First-principles data

Within DFT (PBEsol), ZrPtP (No. 194) is found to have a crystallographic density D_x of 10.49 g cm⁻³ and a N(E_F) of 0.49 per eV per atom.
Within r2SCAN+rVV10, Rb2AuBi (No. 63) is found to have a crystallographic density D_x of 6.28 g cm⁻³, a decomposition energy (negative if stable) of -31 meV per atom and an E_coh per atom of 2.49 eV atom⁻¹.
Within DFT (r2SCAN), Li2CaSnSe4 (No. 121) is found to have a crystallographic density D_x of 4.08 g cm⁻³, a decomposition energy (negative if stable) of 50 meV per atom and an E_coh per atom of 3.58 eV atom⁻¹.
BaSnGe4 (No. 191) was studied in DFT (r2SCAN), where its crystallographic density D_x equals 6.20 g cm⁻³, its decomposition energy (negative if stable) equals 202 meV per atom, its E_coh per atom equals 3.60 eV atom⁻¹ and its N(E_F) equals 0.31 per eV per atom.
Within rev-vdW-DF2, Hf2Te3I (No. 156) is found to have a crystallographic density D_x of 7.97 g cm⁻³, a decomposition energy (negative if stable) of 40 meV per atom and a N(E_F) of 0.45 per eV per atom.
KLi3Nb4O12 (No. 146) was studied in r2SCAN+rVV10, where its crystallographic density D_x equals 4.70 g cm⁻³, its decomposition energy (negative if stable) equals 37 meV per atom and its E_coh per atom equals 6.15 eV atom⁻¹.
Th2N2Se (No. 164) was studied in r2SCAN+rVV10, where its crystallographic density D_x equals 9.42 g cm⁻³, its decomposition energy (negative if stable) equals -299 meV per atom and its E_coh per atom equals 7.24 eV atom⁻¹. Experiment gives Th2N2Se (P-3m1) a density of 9.43 g/cm³ (Ce2O2S type, X-ray density, X-ray diffraction).
Within r2SCAN+rVV10, LiAgTe (No. 129) is found to have a crystallographic density D_x of 6.17 g cm⁻³, a decomposition energy (negative if stable) of 21 meV per atom and an E_coh per atom of 3.04 eV atom⁻¹.
Within r2SCAN+rVV10, SrTa2O2Cl8 (P4/nnc) is found to have a crystallographic density D_x of 3.86 g cm⁻³, a decomposition energy (negative if stable) of 43 meV per atom and an E_coh per atom of 4.91 eV atom⁻¹.
Within DFT (r2SCAN), KBeB3N4 (No. 187) is found to have a crystallographic density D_x of 1.85 g cm⁻³ and an E_coh per atom of 5.94 eV atom⁻¹.
NaAgSe (No. 29) was studied in DFT (r2SCAN), where its crystallographic density D_x equals 4.81 g cm⁻³, its decomposition energy (negative if stable) equals 79 meV per atom and its E_coh per atom equals 2.83 eV atom⁻¹.
RbK2Li(SO4)2 (P-3m1) was studied in DFT (r2SCAN), where its crystallographic density D_x equals 3.05 g cm⁻³, its decomposition energy (negative if stable) equals 22 meV per atom and its E_coh per atom equals 4.36 eV atom⁻¹.
Within DFT (r2SCAN), Na2MgSiS4 (No. 7) is found to have a crystallographic density D_x of 1.99 g cm⁻³, a decomposition energy (negative if stable) of 28 meV per atom and an E_coh per atom of 3.83 eV atom⁻¹.
Within DFT (r2SCAN), YNi2Ge2 (No. 139) is found to have a crystallographic density D_x of 7.34 g cm⁻³, a decomposition energy (negative if stable) of -54 meV per atom, an E_coh per atom of 4.95 eV atom⁻¹ and a N(E_F) of 0.61 per eV per atom.
Sr2LuSbO6 (No. 225) was studied in DFT (r2SCAN), where its crystallographic density D_x equals 6.76 g cm⁻³, its decomposition energy (negative if stable) equals 36 meV per atom and its E_coh per atom equals 5.67 eV atom⁻¹. Experimentally, it has a density of 6.9 g/cm³ (cubic).
CuGaTe2 (copper gallium telluride) (No. 21) was studied in DFT (r2SCAN), where its crystallographic density D_x equals 5.90 g cm⁻³ and its E_coh per atom equals 3.16 eV atom⁻¹. Experiment gives CuGaTe2 (I-42d) a cohesive energy of 3.239 eV per atom (heat of atomization). Experiment gives CuGaTe2 (chalcopyrite, I-42d) a density of 5.99 g/cm³.
ArTiH2Se4 (Pmn21) was studied in r2SCAN+D4, where its crystallographic density D_x equals 3.77 g cm⁻³ and its decomposition energy (negative if stable) equals 42 meV per atom.
PbPo (Fm-3m) was studied in r2SCAN+rVV10, where its crystallographic density D_x equals 9.54 g cm⁻³, its decomposition energy (negative if stable) equals -143 meV per atom and its E_coh per atom equals 3.11 eV atom⁻¹. In the lab, it shows a density of 9.6 g/cm³ (halite).
Within DFT (r2SCAN), BaIn4 (No. 139) is found to have a crystallographic density D_x of 6.54 g cm⁻³, a decomposition energy (negative if stable) of -54 meV per atom, an E_coh per atom of 2.84 eV atom⁻¹ and a N(E_F) of 0.19 per eV per atom.
Within DFT (r2SCAN), V8H3 (No. 119) is found to have a crystallographic density D_x of 5.97 g cm⁻³, a decomposition energy (negative if stable) of 26 meV per atom, an E_coh per atom of 4.16 eV atom⁻¹ and a N(E_F) of 0.89 per eV per atom.
RbSbSe2 (P-1) was studied in r2SCAN+rVV10, where its crystallographic density D_x equals 4.31 g cm⁻³ and its E_coh per atom equals 3.06 eV atom⁻¹.
Cr2VN3 (No. 189) was studied in DFT (r2SCAN), where its crystallographic density D_x equals 6.69 g cm⁻³, its decomposition energy (negative if stable) equals 236 meV per atom, its E_coh per atom equals 5.13 eV atom⁻¹ and its N(E_F) equals 0.43 per eV per atom.
Within r2SCAN+rVV10, KNaTi2O5 (No. 8) is found to have a crystallographic density D_x of 3.02 g cm⁻³, a decomposition energy (negative if stable) of 55 meV per atom and an E_coh per atom of 5.81 eV atom⁻¹.
Within r2SCAN+rVV10, BaY2Si2O7F2 (No. 2) is found to have a crystallographic density D_x of 4.70 g cm⁻³, a decomposition energy (negative if stable) of -10 meV per atom and an E_coh per atom of 6.74 eV atom⁻¹.
PbBi2O6 (P-31m) was studied in r2SCAN+rVV10, where its crystallographic density D_x equals 8.44 g cm⁻³, its decomposition energy (negative if stable) equals 89 meV per atom and its E_coh per atom equals 3.85 eV atom⁻¹.
Within r2SCAN+rVV10, LiCdBr3 (No. 161) is found to have a crystallographic density D_x of 4.72 g cm⁻³ and an E_coh per atom of 2.77 eV atom⁻¹.
Sb(SO4)Cl (No. 9) was studied in DFT (r2SCAN), where its crystallographic density D_x equals 3.44 g cm⁻³ and its E_coh per atom equals 3.90 eV atom⁻¹.
Within DFT (r2SCAN), BaNi2Ge (No. 194) is found to have a crystallographic density D_x of 6.62 g cm⁻³, a decomposition energy (negative if stable) of 40 meV per atom, an E_coh per atom of 4.18 eV atom⁻¹ and a N(E_F) of 0.72 per eV per atom.
BaSb8 (No. 123) was studied in r2SCAN+rVV10, where its crystallographic density D_x equals 6.47 g cm⁻³, its decomposition energy (negative if stable) equals 143 meV per atom, its E_coh per atom equals 2.90 eV atom⁻¹ and its N(E_F) equals 0.48 per eV per atom.
Within r2SCAN+rVV10, K2Pb2O3 (I213) is found to have a crystallographic density D_x of 6.17 g cm⁻³, a decomposition energy (negative if stable) of -56 meV per atom and an E_coh per atom of 3.82 eV atom⁻¹. In experiments on it, the density is 5.98 g/cm³ (cubic).
Within DFT (r2SCAN), BaCdIn2Pb (No. 107) is found to have a crystallographic density D_x of 7.34 g cm⁻³, a decomposition energy (negative if stable) of 29 meV per atom, an E_coh per atom of 2.58 eV atom⁻¹ and a N(E_F) of 0.25 per eV per atom.
Within r2SCAN+rVV10, CaAc2Te7 (No. 59) is found to have a crystallographic density D_x of 6.80 g cm⁻³, a decomposition energy (negative if stable) of 15 meV per atom, an E_coh per atom of 4.12 eV atom⁻¹ and a N(E_F) of 0.15 per eV per atom.